When a neutral vacancy on the titanium sublattice (VTi) (site 2 of 3) in NbSi₆Ti₅ [Immm, No. 71] (24 atoms/cell) is calculated with DFT-PBEsol (remark: doubtful: the average over energy may be far from the value at the Fermi level itself, and can even change the other way), the DOS within ~0.4 eV of E_F is 0.610 states/eV per atom. We ran DFT-PBEsol on a neutral vacancy on the copper sublattice (VCu) (site 2 of 3) in Cu₃Ga₄InO₈ [Pmm2, No. 25] (32-atom cell, μ_i = μ_i(pure element)) and found that its E_form is 0.37 eV. When CoMo₂Ni [I4/mmm, No. 139] is calculated with SCAN+rVV10, the magnetization M is 0.25 μ_B/atom. We ran DFT (r2SCAN) on SbSc₄SnTe₂ [P2/m, No. 10] and found that its heat of formation is -1.16 eV/atom. When neutral interstitial selenium (Seᵢ) in HfSe₃TeTi [P2₁/m, No. 11] (24 atoms/cell) is calculated with HISS, the DOS within ~0.4 eV of E_F is 0.161 states/eV per atom. We ran PET-OMAD-S (machine-learned potential) on Al₃GaN₂P₂ [P3m1, No. 156] (remark: without LO-TO splitting) and found that its top zone-centre optical mode is 690 cm^-1. When Hf₃LaY₃ [Amm2, No. 38] is calculated with hybrid DFT (HSE06), the DOS within ~0.4 eV of E_F is 1.092 states/eV per atom and the E_mix (ref. Y₄Hf₃ and La₄Hf₃, both I4/mmm) is 9.340 meV atom⁻¹. We ran SevenNet-l3i5 (machine-learned potential) on BaGdO₂ [R3̄m, No. 166] and found that its heat of formation is -2.67 eV/atom. We ran DFT (LDA) on a neutral vacancy on the barium sublattice (VBa) in barium hafnium sulfide [R3̄c, No. 167] (30-atom cell, μ_i = μ_i(pure element)) (remark: doubtful: it includes the strain energy of another functional's geometry) and found that its E_form is 7.48 eV. We ran DFT-PBEsol on the (100) AsHgSbSr₂ surface [Cmc2₁, No. 36] (d_slab = 4.6 Å) and found that its surface energy γ is 0.70 J/m2. We ran SevenNet-l3i5 (machine-learned potential) on the (110) surface of ZrTiPd2 [P4/mmm] (6.5 Å film) and found that its surface energy γ is 1.11 J/m2. We ran hybrid DFT (HSE06) on the (112̄0) Co₂CuNi surface [R3m, No. 160] (d_slab = 6.2 Å) and found that its DOS within ~0.2 eV of E_F is 0.202 states/eV per atom, its spin polarization near E_F is 22.68 % and its max. atomic spin moment m_s is 2.255 μB. We ran SevenNet-0 (machine-learned potential) on a neutral vacancy on the lithium sublattice (VLi) in IrKLi₆O₆ [R3̄m, No. 166] (28-atom cell, μ_i = μ_i(pure element)) and found that its E_form is 2.54 eV. When the (001) Ni₄PdS₈ surface [F4̄3m, No. 216] (d_slab = 14.2 Å) is calculated with hybrid DFT (HSE06), the DOS within ~0.2 eV of E_F is 0.348 states/eV per atom. We ran hybrid DFT (HSE06) on the (010) LaPTe surface [Pnma, No. 62] (d_slab = 4.0 Å) and found that its ionization potential is 5.56 eV. When the (100) AgInTi surface [C2/m, No. 12] (d_slab = 14.3 Å) is calculated with HSE12 (remark: doubtful), the electron work function is 4.05 eV.